Computed values

We ran ωB97X-D3(BJ) on the gas-phase RhCl(CO)2 + N2H4 → Rh(NH2)2Cl(CO)2 oxidative addition transition state (reaction path with 2S+1 = 1) (remark: spin-contaminated) and found that its imaginary frequency magnitude is 668 1/cm, its total Hirshfeld charge of the reactant 1 fragment is -0.02 e and its magnitude of the net spin population on the first reactant's atoms is 0.42. When the point defect Re_In in indium gallium zinc oxide (R3m, rhombohedral) is calculated with HSE06, the shortest Re–O bond length, q = +4 is 1.83 Å, the off-centre displacement of the Re atom at charge +4 is 0.12 Å, the shortest Re–O bond length, q = +3 is 1.84 Å, the off-centre displacement of the Re atom at charge +3 is 0.08 Å, the shortest Re–O bond length, q = +2 is 1.95 Å and the off-centre displacement of the Re atom at charge +2 is 0.01 Å. We ran PBE0-D3(BJ) on the gas-phase reaction SiF3CH3 → CH3F + SiF2 and found that its ν_imag of the transition state (magnitude) is 596 1/cm, its transition-state Si–C bond length for the bond being broken is 2.542 Å, its transition-state Si–F bond length for the bond being broken is 1.765 Å and its C-F separation at the saddle point for the nascent bond is 1.825 Å. We ran HSE06 on r2SCAN geometries on an O atom (neighbours Ga at 2.02 Å (which has 4 O), Zn at 2.03 Å (4 O), In at 2.14 Å (5 O), In at 2.15 Å (5 O); 2.39 Å from the defect) at an O vacancy (charge 0; the missing O was bonded to 1 In, 1 Ga and 2 Zn; nearest metals Ga at 1.7 Å, In at 1.8 Å, Zn at 1.9 Å, Zn at 2.8 Å and Zn at 2.9 Å) in amorphous oxide with a metal composition of In:Ga:Zn = 5:1:6 (remark: such values missed their lab check; a learned potential made the glass) and found that its ¹⁷O QCC (C_Q) is 2.50 MHz and its quadrupolar asymmetry parameter η_Q is 0.79. We ran ωB97X-D3(BJ) on the gas-phase ligand exchange In(CH3)3 + Al(CH3)2Cl → In(CH3)2Cl + Al(CH3)3 and found that its distance between the In and C atoms of the reacting bond in the first reactant is 2.15 Å, its Mayer bond order (MBO) of the reactive In–C bond in the first reactant is 1.03, its In Hirshfeld charge (first reactant) is 0.60 e, its Al–Cl interatomic distance for the bond undergoing reaction in the second reactant is 2.11 Å, its Mayer bond order of the reacting Al-Cl bond in the second reactant is 1.14 and its q(Al) (Hirshfeld, second reactant) is 0.58 e. When an O atom (bonded to O, and to Si of the surface; one of 2 alike) of intact adsorbed O3 on pristine NiSi(010) in the Pnma setting with b as the smallest lattice parameter (θ = 0.89 nm⁻²) is calculated with RPBE ΔSCF on r2SCAN+rVV10 geometries (remark: its lab check passed, but had no case like this; the thin slab distorts; the surface is metastable, as it has a lower form; at best metastable, as a reacted form is lower), the O 1s binding energy (referenced to the Fermi level, calibrated to one measured line) is 531.27 eV. We ran PBEsol on the Σ3 (55-1)/(117)[1-10] asymmetric tilt grain boundary in fluorite CoSi2 (remark: not checked against measurements; may include another fault beside the boundary; a lower structure may exist; may depend on the cell's size) and found that its grain boundary energy per unit area is 1.111 J/m^2. When the reaction of CH3C(O)OOH with SiHF(SiH3)2 in water to give CH3COOH and SiHF(SiH3)(OSiH3) (in pure water, 1 M undissociated molecules, continuum solvation only) is calculated with ωB97M-V/C-PCM//B3LYP-D4 (remark: checked against only a few measurements), the reaction free energy at 25 °C is -531.2 kJ mol⁻¹. We ran PBEsol on HSE06 geometries on C on Si's site next to Pt on Si's site in diamond cubic Si (Fd-3m) (charge -1, spin 1/2, about Cs symmetry, nucleus: Si with 4 Si at 2.35 to 2.37 Å, 5.96 Å from the atom with the most spin, mean of 2 alike) (remark: the isotropic part lacks core polarization) and found that its isotropic ²⁹Si hyperfine parameter A_iso is -31.4 MHz and its anisotropic ²⁹Si hyperfine constant b (A∥ = a + 2b) is -1.37 MHz. We ran B2GP-PLYP-D3(BJ)//ωB97X-D3(BJ) on the I-loss channel forming HfI3⁻ in DEA to gaseous HfI4 (remark: not checked against measurements; a ground state's spin is unsure) and found that its minimum energy thermochemically required for the reaction at 0 K is 2.58 eV. When a 2-atom Ir cluster on bare NiAl(110) (unreacted with the surface) is calculated with RPBE (remark: the same calculation in r2SCAN+rVV10 missed its lab check), the energy of the heaped or upright form less the flat-lying form is 2.27 eV. We ran HISS + transition-state theory with a kT/h prefactor on a Si_3≡C• defect near the interface of SiO2 on the polar faces of 4H-SiC (0.8 Å into the 4H-SiC from interface 2, the C face, (000-1), of 4H-SiC against SiO2, total charge -1, reaction: C-H + H in a bond of the channel → bare C + H2) (remark: one path at one site in one model; the same calculation in HSE06 missed its lab check) and found that its log10 of the ZPE-corrected forward rate constant in s⁻¹ at 125 °C is 0.2, its log10 of the ZPE-corrected forward rate constant in s⁻¹ at 400 °C is 5.6, its log10 of the backward rate constant in s⁻¹, including ZPE correction, at 125 °C is 0.6 and its log10 of the backward rate constant in s⁻¹, including ZPE correction, at 400 °C is 5.8.